With PBEsol, we obtain for Sc8C5H3 in P-4m2 a bulk modulus K of 128 GPa.